According to DFT-HSE06, HfZr2Cu (P4/mmm) (remark: doubtful: it includes the strain energy of another functional's geometry) has an energy of formation of -0.05 eV/atom. At the RPA@r2SCAN level, LaOs2Zn2C (P4/mmm) shows an energy of formation of -0.14 eV/atom. At the PET-OMAD-S (machine-learned potential) level, MgHg6S7 (R3m) shows an energy of formation of -0.36 eV/atom. At the DFT-PBEsol level, MnAu4In3 (I4/mmm) shows an energy of formation of -0.08 eV/atom. According to DFT-HSE06, Sc2SbS (R-3m) has an energy of formation of -1.53 eV/atom. At the DFT-PBEsol level, BaLaNiPO6 (Cm) shows an energy of formation of -2.39 eV/atom. According to PET-OMat-S (machine-learned potential), ZrTi2S (Cmcm) has an energy of formation of -0.89 eV/atom. At the DFT-HSE06 level, Fr2KI3 (P-3m1) (17% unlike-species pairs, P-3m1 ordering) shows an energy of formation of -1.67 eV/atom. At the r2SCAN+D3(BJ) level, Al2Te2ClBr (Cm) shows an energy of formation of -1.02 eV/atom. According to SevenNet-l3i5 (machine-learned potential), CaInI3 (Cmcm) (remark: doubtful: it includes the strain energy of another functional's geometry) has an energy of formation of -1.26 eV/atom. According to DFT-r2SCAN, Nb2NiSb (P2_1/m) has an energy of formation of -0.20 eV/atom. According to DFT-r2SCAN, In4AlP4As (R3m) has an energy of formation of -0.42 eV/atom.